DFT results

At the r2SCAN level, Sr4In2C (I41/amd) shows a V/N of 32.1 Å^3/atom.
At the MEAM (force field) level, Co7Ni2 (Immm, No. 71) (-1% biaxial strain in the (100) plane) shows a V/N of 10.9 Å^3/atom.
At the r2SCAN level, Ge3Ni2Sc2 (Cmcm, No. 63) shows a V/N of 15.7 Å^3/atom.
According to PBEsol, ScCoC (P42/mmc) (spins alternating (001) planes) has a V/N of 12.5 Å^3/atom.
According to MACE-MPA-0 (machine-learned potential), W3NP (I4/mcm) has a V/N of 13.5 Å^3/atom.
According to PBEsol, FeNi3S4 (P-43m, No. 215) (+3% biaxial strain in the (001) plane) has a V/N of 16.7 Å^3/atom.
According to PBEsol, GeNb2Sn3 (Fdd2, No. 43) (-1.2% uniaxial strain along [001]) has a V/N of 20.8 Å^3/atom.
At the PBEsol level, BiMoN3 (Ama2, No. 40) (-1% uniaxial strain along [100]) shows a V/N of 15.3 Å^3/atom.